First-principles data

| Crystal | Space group | Functional | Ionisation energy [eV] |
|---|---|---|---|
| InAcTe$_{2}$ (111) surface | Fm-3m, #225 | r2SCAN+rVV10 | 4.62 |